MgHg2SeTe2 in Cm, (010) surface plane, film thickness 9.0 Å by r2SCAN → calculated smallest direct gap 1.520 eV
Pb2Sn2S3Se in P4mm, (110) surface, 14.7 Å film by r2SCAN → calculated smallest direct gap 0.691 eV
InAlS3 in C2/m, sheet, 1 layer by HSE06+D3 → calculated smallest direct gap 3.069 eV
Sr4PbSe5 in I4/m, (100) surface plane, film thickness 14.7 Å by HISS+SOC → calculated smallest direct gap 2.124 eV